DFT results

Q: What does LDA give for Si2GeS6 (#43) (remark: doubtful: it includes the strain energy of another functional's geometry)?
A: The energy of mixing from GeS2 and SiS2 in the Fdd2 structure is -6.358 meV/atom.